{"formula": "tetragonal zinc manganese tungsten nitride (ZnMn2WN4)", "sg": "#82", "xc": "HSE06 hybrid DFT", "volume [Å³ per atom]": 12.7}